Q: What does DFT-PBEsol give for a neutral Te vacancy defect (site 5 of 6) in SnGe$_6$STe$_6$ [Cm, no. 8] (42 atoms per supercell, pure elements as reference)?
A: The formation energy is 1.76 eV.